DFT results

Within ωB97M-V//ωB97X-D3(BJ), gaseous BH3(NHMe2) (name: (dimethylamine)trihydridoboron) (remark: not checked against measurements) is found to have an IE_v of 10.38 eV and an IP_ad of 8.85 eV.
a single gas-phase pair of neutral S and Ti atoms (unrestricted formalism, lowest electronic state obtained) was studied in scalar-relativistic Hartree-Fock (remark: unlike r2SCAN's), where its N↑ − N↓ at 0.35 Å separation equals 2, its N↑ − N↓ at 0.4 Å separation equals 2, its N↑ − N↓ at 0.45 Å separation equals 2, its N↑ − N↓ at 0.5 Å separation equals 2, its N↑ − N↓ at 1.1 Å separation equals 4 and its N↑ − N↓ at 1.3 Å separation equals 0.00.
Within r2SCAN molecular dynamics, the recoil ejection of SiHCl from the surface of p(2×2)-reconstructed Si(100) slab (initially adsorbate-free, tilted dimers) with HCl added at an areal density of 5.1 nm⁻² (SiHCl with 2 Si-Si bonds to the surface given 6.046 eV of translational energy straight out along the normal, its Si starting 1.93 Å under the highest atom, single run in a 1.18 nm² cell at 0 K) is found to have a SiHCl restoring force (t = 13.68 fs) of 2.99 eV/Å, a SiHCl restoring force (t = 26.87 fs) of 3.56 eV/Å, a SiHCl restoring force (t = 44.47 fs) of 3.47 eV/Å, a SiHCl restoring force (t = 75.27 fs) of 1.62 eV/Å, a SiHCl restoring force (t = 138.68 fs) of 0.06 eV/Å and a SiHCl restoring force (t = 217.17 fs) of -0.12 eV/Å.
Within scalar-relativistic PBE0, a single gas-phase pair of neutral B and W atoms (lowest electronic state found, head-on collision, vs. center-of-mass energy) (remark: not checked against measurements; lacks spin-orbit coupling, which matters here) is found to have an apsis of the collision at 1 eV of 1.460 Å, an apsis of the collision at 3 eV of 1.389 Å, an apsis of the collision at 10 eV of 1.244 Å, an apsis of the collision at 30 eV of 1.050 Å, an apsis of the collision at 100 eV of 0.819 Å and an apsis of the collision at 300 eV of 0.613 Å.
Within r2SCAN+rVV10//rev-vdW-DF2, Al(N(CH₃)₂)I* decomposition to AlI* and N(CH₃)₂* on the Al termination of Al₃Ti(110) (remark: the same calculation in rev-vdW-DF2 missed its lab check) is found to have an Ea from the adsorbed reactant of 1.08 eV.
Within r2SCAN, an O atom (bonded to 2 In and 2 Zn at 2.03 to 2.19 Å) in amorphous InGaZnO4 of low density (5.53 g/cm³) (defect-free, quenched sample 7) (remark: such values missed their lab check; a learned potential made the glass) is found to have a ¹⁷O C_Q of -3.66 MHz and a ηQ of 0.70.
Within rev-vdW-DF2, Ti(C₆H₆) adsorbed on C49 TiSi₂(021) with Si termination (a < c < b setting) is found to have a nearest-neighbour Ti_ads–Si_surf distance of 2.50 Å, a shortest adsorbate-surface Ti-Ti bond length of 2.94 Å, a largest Ti-C bond length inside the adsorbate of 2.43 Å and a longest C–C bond in the adsorbed species of 1.43 Å.
Within r2SCAN on r2SCAN+rVV10 geometries, the reaction Zr-O + H2 → Zr-H + H-O of one molecule with one Zr-O bond in amorphous ZrO2 (at one 2.02 Å bond picked as typical, with the attacked Zr bonded to 7 O, and the leaving O to 3 Zr at angles of 107° and 145° to the bond) (remark: not checked against measurements; a learned potential made the glass; the search is unsure in glasses with a metal) is found to have a pre-reaction complex (PRC) formation energy from the free gas molecule and the empty glass host of 0.91 eV.
Within r2SCAN, wurtzite ZnO alloyed with Be at 8.33% of the cation sites (σ = 0, single SQS configuration, Zn₄₄Be₄O₄₈) (remark: not checked against measurements) is found to have a basal-plane static dielectric constant at fixed strain of 8.72 and an εzz (static, z ∥ c) at constant strain of 9.59.
Within ωB97X-D3(BJ), gaseous GeH2F2⁺ (doublet, cation of: difluorogermane) is found to have a highest Hirshfeld-partitioned spin population at a single H center of 0.64 and a Hirshfeld spin density on each fluorine atom of 0.05.
Within r2SCAN+rVV10, (La, Y)-codoped Hf₀.₅Zr₀.₅O₂ in the antipolar Pbca structure (6.25% and 6.25% cation substitution, respectively, with compensating vacancies at 3.12% of O sites) (σ = 0, single SQS configuration, Hf₁₄Zr₁₄La₂Y₂O₆₂) is found to have a mean Bader net atomic charge on lanthanum of 2.15 e, a mean Bader net atomic charge on hafnium of 2.72 e, a mean Bader net atomic charge on zirconium of 2.68 e, a mean Bader net atomic charge on yttrium of 2.25 e and a mean Bader net atomic charge on oxygen of -1.36 e.
Bi on Al's site in wurtzite AlN (neutral, 1e20 defects/cm³) was studied in PBEsol (partly with r2SCAN force constants) + T-matrix and Boltzmann transport (remark: the same calculation in r2SCAN missed its lab check), where its 300 K lattice thermal conductivity k⊥c equals 88.1 W/m-K and its lattice thermal conductivity along the c axis at 300 K equals 91.8 W/m-K.
Bis(ethylcyclopentadienyl)ruthenium adsorbed on a full inhibitor layer of trimethoxy(propyl)silane (bound by Si(nPr)(OMe)3 → SiC5H13O2* + CH2O* + ½ H2; 2.0 per nm²) on bare Mo(110) (1.54 nm² cell) was studied in r2SCAN+rVV10, where its shortest H···H distance between the molecule and an inhibitor equals 2.01 Å, its precursor Ru height relative to the top of the undisturbed layer (highest heavy atom) equals 1.4 Å and its q_Bader of the adsorbed molecule equals 0.01 e.
Within ωB97M(2)//PBE0-D3(BJ), the gas-phase reaction AlH(CH3)I → AlH(CH3) + I (remark: not checked against measurements) is found to have a reaction enthalpy ΔrH at T = 298 K of 361.2 kJ mol⁻¹.
the combined attack of HF and H₃O⁺ on a Si(NH₂)₃-NHSi(CH₃)₃ cluster representing SiCN with Si–N bond rupture in aqueous medium (associative route in 1 M pre-associated etchant with 3 extra explicit solvent waters) was studied in LC-ωPBE-D3(BJ)/SMD//B3LYP-D4 (remark: this method missed its lab check; probably overstates the barrier, as another protonated group would leave first; ωB97M-V's Si-N barriers are far below those from measured etch rates), where its free energy of activation ΔG_act (25 °C, max. rise from reactants or any prior minimum) equals 56.3 kJ mol⁻¹ and its per-bond log10 TST rate (rate in s⁻¹) for 1 M preassociated etchant at T = 25 °C equals 2.9.
Within binary-encounter-Bethe (BEB) theory on Hartree-Fock orbitals with an ωB97M-V threshold, gaseous TeHCl (name: chlorohydridotellurium) (remark: not checked against measurements) is found to have a total electron impact ionisation cross-section at 70 eV of 8.59 Å², a total electron impact ionisation cross-section at 100 eV of 7.95 Å², a total electron impact ionisation cross-section at 200 eV of 5.87 Å², a total electron impact ionisation cross-section at 500 eV of 3.25 Å² and a total electron impact ionisation cross-section at 1000 eV of 1.92 Å².
A surface Si atom (bonded to 4 Ni and Si, and to N of the adsorbate; level with the adsorbate-free surface's top heavy atom) beside intact adsorbed trisilylamine on clean NiSi(010) surface (indexed in Pnma with b as the shortest axis) (coverage = 0.89/nm2) was studied in RPBE ΔSCF on r2SCAN+rVV10 geometries (remark: its lab check passed, but had no case like this; the thin slab distorts; the surface is metastable, as it has a lower form; partly dissociated, with a bond stretched by over 18%; at best metastable, as a reacted form is lower), where its Si 2p3/2 BE (vs. EF, one-point calibration to experiment) equals 100.22 eV and its silicon 2p3/2 core-electron binding energy shift (ΔCEBE) from the same level in the substrate equals 0.54 eV.
Within rev-vdW-DF2, the S adatom defect in free-standing monolayer WS₂ (2H phase) (remark: such values missed their lab check) is found to have a (0/-1) thermodynamic transition level above the valence band edge of 2.23 eV, a (0/-1) thermodynamic transition level below the conduction band edge of -0.36 eV and an ε(0/-1) vs. vacuum of -3.70 eV.
aqueous-phase [In(CH₄N₂O)(H₂O)₅]3+ (octahedral, singlet, ligand bound by 1 carbonyl O; ligand, in any protonation state: urea) was studied in ωB97M-V/SMD//B3LYP-D4 with 12 explicit outer waters, where its net intrinsic atomic orbital charge of the outer-sphere water molecules equals 0.85 e.
The reaction [C5H4N]* + MoCl5 → Cl* + [C5H4N]MoCl4* at a full inhibitor layer of pyridine (bound by pyridine → C5H4N* + ½ H2; 4.5 per nm²) on TiN (100), bare (surface cell area 1.78 nm², p = 10 Pa) was studied in transition-state theory on optB88-vdW//r2SCAN+rVV10 (remark: not checked against measurements; a structure isn't fully relaxed; each molecule is taken to wait as the bound ion; from a constrained structure, not a true saddle; its electronic state is in doubt; the adsorbed precursor is ionized, so this holds only at about one per cell; the final products' energy is unknown; with estimated vibrations), where its log10 of the site-normalized net reaction rate in s⁻¹ at 250 °C, with competing channels neglected equals -26.8, its log10 of the site-normalized net reaction rate in s⁻¹ at 400 °C, with competing channels neglected equals -18.3 and its log10 of the site-normalized net reaction rate in s⁻¹ at 550 °C, with competing channels neglected equals -13.2.
the gas-phase reaction Sc(iBu)3 → ScH(iBu)2 + Me2C=CH2 was studied in ωB97M(2)//PBE0-D3(BJ) (remark: not checked against measurements; the saddle lies below the separated products), where its one-step enthalpy of the transition state relative to the reactants at 298 K equals 68.9 kJ mol⁻¹.
gaseous InCl(NEt2) (name: chloro(diethylamido)indium) was studied in B2GP-PLYP-D3(BJ)//ωB97X-D3(BJ) (remark: not checked against measurements; the ion is at best metastable), where its IP_ad equals 6.92 eV.
Within optB88-vdW//r2SCAN+rVV10, tetrakis(dimethylamido)hafnium adsorbed on a full inhibitor layer of thiophene (bound by thiophene → C4H4S*; 2.5 per nm²) on clean (0001) facet of Ru (in-plane cell area 1.57 nm²) (remark: not checked against measurements) is found to have a molecular adsorption energy (negative if bound) of -1.09 eV.
a lone Sb atom on a free-standing graphene sheet with a 555777-type double vacancy was studied in rev-vdW-DF2 on r2SCAN+rVV10 geometries (remark: not checked against measurements; assumes that the spin changes freely), where its barrier to cross the sheet from its landing position equals 5.94 eV.